DFT results

Q: What does PBE give for orthorhombic perovskite SmRhO$_{3}$ (remark: 4f moments left out)?
A: The total magnetic moment per atom is 0.00 μB/atom.

Q: What does r2SCAN+rVV10 give for Be$_{3}$O(BO$_{3}$)Br (C2, No. 5)?
A: The formation energy is -2.54 eV per atom.